DFT results

DFT (LDA) gives monoclinic TaW3S8 [Cm, #8] (-2% biaxial strain in the (100) plane) an elastic strain energy of 13.65 meV per atom and a mean in-plane stress (negative in compression) of -6.620 GPa.

PET-MAD-S 1.6+D3(BJ) (machine-learned potential) gives Janus SnSSe [P3m1] (+2.4% uniaxial strain along [11-20]) an elastic strain energy of 4.058 meV per atom and a uniaxial stress (+ tensile, − compressive) of 2.151 GPa.

DFT-PBE gives trigonal GeSi3 [P3m1, #156] (+1.6% uniaxial strain along [0001], other dimensions held) an elastic strain energy of 3.153 meV per atom and a uniaxial stress (+ tensile, − compressive) of 2.937 GPa.

DFT-PBE predicts that tetragonal Ga4PBi2Sb [I-42m, #121] (+1.5% uniaxial strain along [001]) has an elastic strain energy of 1.042 meV per atom and a uniaxial stress (+ tensile, − compressive) of 0.783 GPa.

EAM (force field) predicts that Mo2Pt3Pd [Pmm2] (+1% biaxial strain in the (001) plane) has an elastic strain energy of 2.374 meV per atom and a mean in-plane stress (negative in compression) of 2.427 GPa.

rigid-ion Morse (force field) gives Zn2SnSiO6 [R3] (+2.4% biaxial strain in the (0001) plane) an elastic strain energy of 14.84 meV per atom and a mean in-plane stress (negative in compression) of 9.365 GPa.

SevenNet-l3i5 (machine-learned potential) gives cubic copper peroxide [Fd-3m, #227] (-1% biaxial strain in the (001) plane) an elastic strain energy of 0.334 meV per atom and a mean in-plane stress (negative in compression) of -0.454 GPa.

SevenNet-0 (machine-learned potential) predicts that monoclinic In2GaAlAs4 [Pm, #6] (+2% biaxial strain in the (001) plane, other dimensions held) has an elastic strain energy of 7.586 meV per atom and a mean in-plane stress (negative in compression) of 2.187 GPa.

PET-OMat-S (machine-learned potential) gives orthorhombic In6PNAs4 [Pmm2, #25] (+1.2% biaxial strain in the (001) plane) an elastic strain energy of 1.782 meV per atom and a mean in-plane stress (negative in compression) of 0.885 GPa.

DFT-PBEsol gives trigonal Cd2PI [P3m1, #156] (+3% uniaxial strain along [11-20]) an elastic strain energy of 3.727 meV per atom and a uniaxial stress (+ tensile, − compressive) of 1.354 GPa.

PET-OMat-S (machine-learned potential) gives cubic Si5Ge3 [P-43m, #215] (-2% biaxial strain in the (110) plane) an elastic strain energy of 9.460 meV per atom and a mean in-plane stress (negative in compression) of -3.610 GPa.

DFT-PBEsol gives BaCaTi2O6 [Fm-3m] (+1% biaxial strain in the (110) plane) an elastic strain energy of 2.732 meV per atom and a mean in-plane stress (negative in compression) of 3.611 GPa.

DFT-PBEsol predicts that monoclinic Ni4Si3Ge [Pm, #6] (+1% uniaxial strain along [100]) has an elastic strain energy of 0.651 meV per atom and a uniaxial stress (+ tensile, − compressive) of 1.839 GPa.

DFT-PBE gives a 2D sheet of Sb2Se2Te (+1.5% biaxial strain in its plane) an elastic strain energy of 3.363 meV per atom and an average in-plane stress (tensile positive) of 1.162 N/m.

PBE+D3(BJ) predicts that trigonal TiSn3S4Se4 [P3m1, #156] (-0.75% biaxial strain in the (0001) plane) has an elastic strain energy of 1.218 meV per atom and a mean in-plane stress (negative in compression) of -1.066 GPa.

PET-OMat-S (machine-learned potential) gives trigonal Ru3Ir [P-3m1, #164] (+2% biaxial strain in the (11-20) plane) an elastic strain energy of 21.25 meV per atom and a mean in-plane stress (negative in compression) of 11.96 GPa.

CHGNet 0.3.0 (machine-learned potential) predicts that hcp Tm [P63/mmc] (+3% biaxial strain in the (0001) plane) has an elastic strain energy of 10.99 meV per atom and a mean in-plane stress (negative in compression) of 1.880 GPa.

PET-OMat-S+D3(BJ) (machine-learned potential) gives a 2D sheet of In2SeS (+1% biaxial strain in its plane) an elastic strain energy of 1.488 meV per atom and an average in-plane stress (tensile positive) of 0.682 N/m.

DFT (r2SCAN) predicts that tetragonal In2PAs [P-4m2, #115] (+4.5% shear strain between [001] and [100]) has an elastic strain energy of 7.191 meV per atom and a shear stress of 1.892 GPa.

PET-OMat-S (machine-learned potential) predicts that MoGeSi [I4mm] (+2.4% biaxial strain in the (001) plane, other dimensions held) has an elastic strain energy of 21.68 meV per atom and a mean in-plane stress (negative in compression) of 9.501 GPa.

DFT-PBEsol gives a 2D sheet of MgCdCl4 (-1% uniaxial strain in its plane, at right angles to a shortest lattice vector) an elastic strain energy of 0.437 meV per atom and a 2D uniaxial stress σ (positive in tension) of -0.331 N/m.

PBE+D3(BJ) gives trigonal Sn4S5Se3 [P3m1, #156] (+0.8% biaxial strain in the (0001) plane) an elastic strain energy of 1.201 meV per atom and a mean in-plane stress (negative in compression) of 1.042 GPa.

r2SCAN+rVV10 gives 2H-chromium diselenide (-1% biaxial strain in the (0001) plane) an elastic strain energy of 2.636 meV per atom and a mean in-plane stress (negative in compression) of -2.223 GPa.

PET-OMAD-S (machine-learned potential) gives tetragonal Ba2ZrSnO6 [P4/mmm, #123] (-1.5% biaxial strain in the (100) plane) an elastic strain energy of 6.932 meV per atom and a mean in-plane stress (negative in compression) of -5.328 GPa.

PET-OMAD-S+D3(BJ) (machine-learned potential) predicts that monoclinic BiSbSe2Te [C2/m, #12] (-1% uniaxial strain along [001]) has an elastic strain energy of 0.350 meV per atom and a uniaxial stress (+ tensile, − compressive) of -0.412 GPa.

DFT-PBEsol predicts that Zn2SSe [P3m1] (+3% biaxial strain in the (0001) plane, other dimensions held) has an elastic strain energy of 17.35 meV per atom and a mean in-plane stress (negative in compression) of 4.394 GPa.

MEAM (force field) gives Fe7Co [P2/m] (-1% uniaxial strain along [010]) an elastic strain energy of 0.861 meV per atom and a uniaxial stress (+ tensile, − compressive) of -2.343 GPa.

DFT (r2SCAN) gives a sheet of Sb2OS2 (+2.4% uniaxial strain in its plane, at right angles to a shortest lattice vector) an elastic strain energy of 1.558 meV per atom and a 2D uniaxial stress σ (positive in tension) of 0.541 N/m.

MACE-MPA-0+D3(BJ) (machine-learned potential) predicts that monoclinic Ba2SrTi3O9 [Pm, #6] (+1.2% biaxial strain in the (001) plane) has an elastic strain energy of 2.219 meV per atom and a mean in-plane stress (negative in compression) of 2.139 GPa.

DFT (LDA) predicts that trigonal Sn2GeTe3 [P-3m1, #164] (+2.4% uniaxial strain along [1-100], other dimensions held) has an elastic strain energy of 3.663 meV per atom and a uniaxial stress (+ tensile, − compressive) of 1.856 GPa.

PET-OMat-S (machine-learned potential) gives rhombohedral In6AlSb7 [R3, #146] (-1.2% biaxial strain in the (0001) plane) an elastic strain energy of 2.687 meV per atom and a mean in-plane stress (negative in compression) of -1.016 GPa.

PET-OMAD-S (machine-learned potential) predicts that monoclinic Ir2PtNiSi4 [Pm, #6] (-2.4% biaxial strain in the (100) plane, other dimensions held) has an elastic strain energy of 23.84 meV per atom and a mean in-plane stress (negative in compression) of -12.18 GPa.